Calculations on an O-vacancy–N complex near the interface of SiO₂ on the basal polar faces of 4H-SiC (0.9 Å into a-SiO₂ from interface 1, SiO₂/4H-SiC(0001) (Si face)) with HSE (remark: one site in one model; its rebonding leaves an atom further out short of a bond) yield a net spin moment (charge state +2) of 1 μB, a length of the N atom's shortest bond, to C (charge state +2) of 1.429 Å, an intrinsic atomic orbital (IAO) charge of the N atom (charge state +2) of -0.56 e and a largest Hirshfeld spin of one atom, on N (charge state +2) of 0.42 μB.
With HSE, we obtain for a Ge dangling bond (backed by two Ge and one O) with Al in place of the Ge near the interface of GeO2 on Ge(001) (0.8 Å into the Ge from interface 1) (remark: one site in one model) a net spin moment (charge state 0) of 0.00 μB, a length of the Al atom's shortest bond, to O (charge state 0) of 1.698 Å and an intrinsic atomic orbital (IAO) charge of the Al atom (charge state 0) of 0.86 e.
With HSE, we obtain for a near-interface H_i at the In₀.₅Ga₀.₅As(110)/Al₂O₃ interface (0.3 Å into the amorphous Al2O3 from interface 2, the lower (110) face of In0.5Ga0.5As against Al2O3, bonded to 1 As at charge +1, bonded to 1 As at charge -1) (remark: one site in one model) a net spin moment (charge state 0) of 1 μB, a length of the H atom's shortest bond, to As (charge state 0) of 1.512 Å, an intrinsic atomic orbital (IAO) charge of the H atom (charge state 0) of 0.00 e and a largest Hirshfeld spin of one atom, on Ga (charge state 0) of 0.37 μB.
Calculations on In-on-Si substitutional defect near the amorphous SiO₂/amorphous InGaZnO₄ heterointerface (d = 0.2 Å from interface 1 into a-SiO₂, local coordination 4 × O) with HSE (remark: one site in one model; a charge may be bound only by the small cell) yield a net spin moment (charge state +1) of 0.00 μB, a length of the In atom's shortest bond, to O (charge state +1) of 1.981 Å and an intrinsic atomic orbital (IAO) charge of the In atom (charge state +1) of 1.25 e.
With rev-vdW-DF2 on r2SCAN+rVV10 geometries, we obtain for one O atom on free-standing graphene with a trivacancy (position: landing site) (remark: bonds of the sheet break open; an electronic state is unsure; the spin state depends on the k-mesh) a net spin moment of 1.99 μB.
Calculations on an As-vacancy defect near the interface of pseudomorphically strained In₀.₅Ga₀.₅P on GaAs(001) (interface 1, 4.9 Å into GaAs, 4×Ga coordination) with HSE (remark: one site in one model) yield a net spin moment (charge state +1) of 0.00 μB and a shortest distance across the vacancy, Ga-Ga (charge state +1) of 2.95 Å.
With HSE, we obtain for an O vacancy near the interface of Hf0.5Zr0.5O2/SiO2 on Si(001) (0.1 Å into the amorphous Hf0.5Zr0.5O2 from interface 2, the first interface of SiO2 with Hf0.5Zr0.5O2, at a site bonded to 1 Si + 2 Zr) (remark: one site in one model) a net spin moment (charge state 0) of 0.00 μB and a shortest distance across the vacancy, Si-Zr (charge state 0) of 2.81 Å.
With HSE, we obtain for La-on-Si substitutional defect near the amorphous La₂O₃/amorphous SiO₂ heterointerface (d = 2.7 Å from interface 1 into a-SiO₂, local coordination 4 × O) (remark: one site in one model) a net spin moment (charge state -1) of 0.00 μB, a length of the La atom's shortest bond, to O (charge state -1) of 2.102 Å and an intrinsic atomic orbital (IAO) charge of the La atom (charge state -1) of 1.20 e.
With HSE, we obtain for interstitial oxygen near the interface between amorphous Al₂O₃ and the underlying amorphous InGaZn₄O₇ (depth of 4.4 Å in amorphous Al₂O₃ from interface 1, 3 Al neighbor(s) in charge state +2, 4 Al neighbor(s) in charge state -2) (remark: one site in one model; the defect moves or rebonds away from this site) a net spin moment (charge state 0) of 0.00 μB, a length of the O atom's shortest bond, to Al (charge state 0) of 1.759 Å and an intrinsic atomic orbital (IAO) charge of the O atom (charge state 0) of -0.89 e.
Calculations on an O vacancy with 2 N in place of 2 O beside it near the interface of amorphous HfO2 on amorphous Al2O3 (0.1 Å into the amorphous Al2O3 from interface 1) with HSE (remark: one site in one model) yield a net spin moment (charge state +1) of 1 μB and a largest Hirshfeld spin of one atom, on N (charge state +1) of 0.73 μB.
With HSE, we obtain for C_O with added F near the a-HfO₂/a-In₂O₃ interface (2.3 Å from interface 1 on the amorphous In₂O₃ side) (remark: one site in one model; its depth differs with its charge) a net spin moment (charge state +3) of 0.00 μB.
Calculations on a Se vacancy with one Cl atom added, near the a-HfO₂/ML-WSe₂ interface (within 1L WSe₂, 1.6 Å away from interface no. 1) with HSE06+D3(BJ) (remark: one site in one model) yield a net spin moment (charge state 0) of 1 μB, a length of the Cl atom's shortest bond, to W (charge state 0) of 2.507 Å, an intrinsic atomic orbital (IAO) charge of the Cl atom (charge state 0) of -0.22 e and a largest Hirshfeld spin of one atom, on W (charge state 0) of 0.68 μB.
Calculations on a regular Si-Si bond near the SiO₂/Si₀.₅Ge₀.₅(001) interface with Si₀.₅Ge₀.₅ strained to Si (1.5 Å into the Si0.5Ge0.5 from interface 1, at a site bonded to 1 Ge + 1 O + 2 Si) with HSE (remark: one site in one model) yield a net spin moment (charge state +2) of 0.00 μB and a shortest distance across the site, Si-Si (charge state +2) of 3.06 Å.
Calculations on a Si dangling bond (backed by three O) with Sb in place of the Si near the interface of SiO2 on Si0.75Ge0.25(001) strained to Si (3.6 Å from interface 2 on the amorphous SiO₂ side) with HSE (remark: one site in one model) yield a net spin moment (charge state 0) of 0.00 μB, a length of the Sb atom's shortest bond, to O (charge state 0) of 1.928 Å and an intrinsic atomic orbital (IAO) charge of the Sb atom (charge state 0) of 1.58 e.
Calculations on an O vacancy plus H close to the interface between SiO₂ and a polar face of GaN (2.5 Å inside the a-SiO₂ layer, measured from interface 1 with the Ga-face (0001) of GaN) with HSE (remark: one site in one model) yield a net spin moment (charge state 0) of 1 μB, a length of the H atom's shortest bond, to Si (charge state 0) of 1.587 Å, an intrinsic atomic orbital (IAO) charge of the H atom (charge state 0) of -0.26 e and a largest Hirshfeld spin of one atom, on Ga (charge state 0) of 0.50 μB.
Calculations on a regular Si-Si bond with an added Cl atom near the Si₄O₅N₂/Si(001) interface (1.0 Å from interface 1 on the Si side) with HSE (remark: one site in one model; the passivant doesn't stay bonded at the defect) yield a net spin moment (charge state -1) of 0.00 μB and an intrinsic atomic orbital (IAO) charge of the Cl atom (charge state -1) of -0.54 e.
With rev-vdW-DF2 on r2SCAN+rVV10 geometries, we obtain for single N atom on free-standing 1L h-BN with a four-atom vacancy of one B plus its three first neighbours (saddle-point configuration for penetration) (remark: bonds of the sheet break open; changing places with one of the sheet's atoms may be far easier) a net spin moment of 1 μB.
With HSE, we obtain for a Si vacancy near the Si₂N₂O/Si(001) interface (2.3 Å into Si from interface 1, 4-fold Si-coordinated site) (remark: one site in one model) a net spin moment (charge state 0) of 0.00 μB and a shortest distance across the vacancy, Si-Si (charge state 0) of 2.41 Å.
With HSE06+D3(BJ), we obtain for an O vacancy with added N near the interface of amorphous HfO₂ on monolayer MoS₂ (1.1 Å from interface 1 on the amorphous HfO₂ side) (remark: one site in one model) a net spin moment (charge state -1) of 0.00 μB, a length of the N atom's shortest bond, to S (charge state -1) of 1.662 Å and an intrinsic atomic orbital (IAO) charge of the N atom (charge state -1) of -0.97 e.
With r²SCAN, we obtain for W_i in amorphous Si₂N₂O (charge state q = 0, lowest-energy site per supercell, averaged over supercells) (remark: a learned potential made the glass; the guest binds to a flaw of the glass in some cells) a net spin moment of 2 μB.
With HSE, we obtain for N_O with added H near the a-Al₂O₃/a-InGaZnO₄ interface (0.6 Å from interface 2 on the amorphous InGaZnO₄ side) (remark: one site in one model; the passivant doesn't stay bonded at the defect) a net spin moment (charge state +5) of 1 μB and a largest Hirshfeld spin of one atom, on N (charge state +5) of 0.59 μB.
Calculations on a V_O–2H complex near the o-HfO₂(100)/a-SiO₂ interface (d = 0.7 Å from interface 1, in the o-HfO₂ region) with HSE (remark: one site in one model; the passivant doesn't stay bonded at the defect; its depth differs with its charge) yield a net spin moment (charge state +3) of 1 μB and a largest Hirshfeld spin of one atom, on Hf (charge state +3) of 0.34 μB.
Calculations on a Ga vacancy with added H near the interface of amorphous SiO2 on β-Ga2O3(-201) (2.5 Å into β-Ga₂O₃ from interface 1) with HSE (remark: one site in one model) yield a net spin moment (charge state +2) of 2 μB, a length of the H atom's shortest bond, to O (charge state +2) of 0.978 Å, an intrinsic atomic orbital (IAO) charge of the H atom (charge state +2) of 0.40 e and a largest Hirshfeld spin of one atom, on O (charge state +2) of 1.09 μB.
Calculations on interstitial H near the interface of amorphous Al2O3 on monolayer MoS2 (6.5 Å into the amorphous Al2O3 from interface 1, bonded to 1 O at charge +1, bonded to 2 Al at charge -1) with HSE06+D3(BJ) (remark: one site in one model; its depth differs with its charge) yield a net spin moment (charge state -1) of 0.00 μB, a length of the H atom's shortest bond, to Al (charge state -1) of 1.654 Å and an intrinsic atomic orbital (IAO) charge of the H atom (charge state -1) of -0.26 e.
Calculations on an O vacancy decorated with 2 H atoms in the interfacial region of Al₂O₃ on Al₀.₂₅Ga₀.₇₅N(0001) (0.8 Å inside the a-Al₂O₃ layer, measured from interface 1 with the Ga-face (0001) of Al₀.₂₅Ga₀.₇₅N) with HSE (remark: one site in one model; the passivant doesn't stay bonded at the defect; its depth differs with its charge) yield a net spin moment (charge state +3) of 1 μB and a largest Hirshfeld spin of one atom, on Ga (charge state +3) of 0.43 μB.
Calculations on Si on Hf's site near the interface of amorphous HfO2 on amorphous In3GaZn2O8 (0.2 Å into the amorphous In3GaZn2O8 from interface 1, at a site bonded to 6 O) with HSE (remark: one site in one model) yield a net spin moment (charge state +1) of 1 μB, a length of the Si atom's shortest bond, to O (charge state +1) of 1.597 Å, an intrinsic atomic orbital (IAO) charge of the Si atom (charge state +1) of 1.68 e and a largest Hirshfeld spin of one atom, on O (charge state +1) of 0.60 μB.
Calculations on an O vacancy with added H near the interface of amorphous ZrO2 on amorphous Al2O3 (0.6 Å into the amorphous ZrO2 from interface 1) with HSE (remark: one site in one model) yield a net spin moment (charge state +1) of 0.00 μB, a length of the H atom's shortest bond, to Zr (charge state +1) of 1.983 Å and an intrinsic atomic orbital (IAO) charge of the H atom (charge state +1) of -0.27 e.
Calculations on the Ga_Al defect near the Al₂O₃-on-GaN(0001) interface (0.9 Å from the N-face GaN (000-1) interface (interface 2) into the amorphous Al₂O₃, bonded to 1 N + 3 O) with HSE (remark: one site in one model) yield a net spin moment (charge state 0) of 0.00 μB, a length of the Ga atom's shortest bond, to O (charge state 0) of 1.779 Å and an intrinsic atomic orbital (IAO) charge of the Ga atom (charge state 0) of 1.10 e.
With HSE, we obtain for a V_O defect in the vicinity of the interface between Al₂O₃ and the As-terminated (001) surface of GaAs (depth 4.0 Å into a-Al₂O₃ above interface 1, the upper GaAs(001) face with As termination, bonded to 3 Al) (remark: one site in one model) a net spin moment (charge state 0) of 0.00 μB and a shortest distance across the vacancy, Al-Al (charge state 0) of 3.25 Å.
Calculations on interstitial O near the monoclinic ZrO₂(001)/amorphous SiO₂ interface (depth of 4.1 Å in amorphous SiO₂ from interface 1, 2 Si neighbor(s) in charge state 0, 2 Si neighbor(s) in charge state -2) with HSE (remark: one site in one model; the defect moves or rebonds away from this site; its depth differs with its charge) yield a net spin moment (charge state -2) of 0.00 μB, a length of the O atom's shortest bond, to Si (charge state -2) of 1.602 Å and an intrinsic atomic orbital (IAO) charge of the O atom (charge state -2) of -0.94 e.
With HSE, we obtain for V_N+O near the SiO₂-on-Si₃N₄ interface (1.8 Å from interface 1 on the amorphous Si₃N₄ side) (remark: one site in one model) a net spin moment (charge state +1) of 0.00 μB, a length of the O atom's shortest bond, to Si (charge state +1) of 1.785 Å and an intrinsic atomic orbital (IAO) charge of the O atom (charge state +1) of -0.82 e.
With HSE, we obtain for a Si vacancy decorated with 3 H atoms near the interface of Si₃N₄ on Si(001) (1.2 Å from interface 1 on the Si side) (remark: one site in one model) a net spin moment (charge state -1) of 0.00 μB.